Computed values

Sr₂Pb(001) in Pnma, #62, d_slab = 20.2 Å by HISS+SOC (remark: doubtful: the k-points may have missed a band edge, or a crossing of bands) → electron affinity 2.60 eV
ZrNb₃CN₃ in P3m1, #156 by MS-B86bl → density of states within about 0.2 eV of the Fermi level 0.417 states/eV per atom
UFe₄Sn₂(100) in P4₂/mnm, #136, d_slab = 7.1 Å by PBEsol → density of states within about 0.2 eV of the Fermi level 1.043 states/eV per atom, spin polarisation near the Fermi level -22.05 %, largest spin moment on one atom 2.487 μB
nickel stannate(10-11) in R-3, #148, d_slab = 8.6 Å by PBEsol → largest spin moment on one atom 1.476 μB
MoIr₃ in P6₃/mmc, #194 by SCAN+rVV10 → density of states within about 0.4 eV of the Fermi level 0.553 states/eV per atom
ordered In₀.₅Ga₀.₅Se in Pmn2₁, #31 by GW (G0W0@PBE) → theoretical band gap 1.22 eV
Zr₃C₂N in P-3m1, #164 by SCAN+rVV10 → density of states within about 0.2 eV of the Fermi level 0.167 states/eV per atom
LuSc₂CuO₆ in P-1, #2 by r²SCAN → volume 11.4 Å³/atom